Calculated properties

Task: estimate the GGA-PBEsol result for LaMnSbO6 (P312, no. 149) (-1% equibiaxial strain in (10-10)).
Answer: maximum atom-resolved spin moment 2.501 μ_B, strain energy per atom 1.811 meV/atom and average of the two in-plane principal stresses (tension taken as positive) -2.228 GPa

Task: estimate the HLE17 result for FeCd3Se4 (P-42m).
Answer: maximum atom-resolved spin moment 3.384 μ_B